Computed values

HSE gives As on Si's site next to interstitial C in 4H-SiC (space group P63mc) (4H polytype, charge 0, spin 1/2, on the hexagonal site of Si, about Cs symmetry, nucleus: C with 1 C at 1.40 Å, 1 As at 1.77 Å and 3 Si at 1.98 to 2.22 Å, part of the defect and with the most spin) an A(¹³C) principal value (smallest in magnitude) of -2.59 MHz, a middle principal component of the carbon-13 HFC tensor (ordered by magnitude) of -3.78 MHz, a ¹³C hyperfine principal value Azz (largest in magnitude) of 133 MHz and a core spin-polarisation contribution to the ¹³C Fermi contact term of -52.7 MHz.
r2SCAN+rVV10//rev-vdW-DF2 gives atomic oxygen adsorbed as a layer on Si-terminated TaSi2(10-12) (lateral cell area: 1.53 nm²) (remark: not checked against measurements; the surface itself rearranges) an average formation energy per adsorbate with respect to O2 gas, 13.8 adsorbates/nm² of -3.98 eV and an average formation energy per adsorbate with respect to O2 gas, 15.7 adsorbates/nm² of -3.94 eV.
r²SCAN gives an O atom (bonded to 1 In and 2 Ga; 3.01 Å from the defect) at an O vacancy (charge 0; the missing O was bonded to 1 In, 1 Ga and 1 Zn; nearest metals Ga at 1.6 Å, Zn at 1.7 Å, In at 2.3 Å, In at 3.0 Å and Zn at 3.1 Å) in amorphous In-Ga-Zn oxide (In:Ga:Zn = 4:2:3) (remark: not checked against measurements; a learned potential made the glass; with the core hole its sign may differ) an initial-state O 1s binding energy relative to the average for oxygen in the defect-free film of -0.01 eV and an O 1s binding energy shift in the initial-state approximation, relative to the same atom without the defect of -0.21 eV.
HSE gives polar orthorhombic Hf0.5Zr0.5O2 whose cation sites are 3.12% La and 3.12% Sc, with 1.56% of the O sites vacant to compensate (no applied stress, one SQS realization with cell contents Hf15Zr15LaScO63) (remark: not checked against measurements) a calculated bandgap energy (counting any defect levels) of 4.99 eV.